First-principles data

Ru on an Al site at the Al-terminated θ-CuAl2(001)/Ta-terminated WC-type TaN(0001) coincidence interface, area per solute 1.08 nm², supercell with 3:15 surface cells, rotation angle 15°, in-plane strains in TaN of 0.1% and -3.7% by RPBE (remark: not checked against measurements; an idealized interface, with no sites tried inside the TaN) -> solute segregation energy to the energetically preferred site from a substitutional site in bulk CuAl2 (negative if bound) -1.00 eV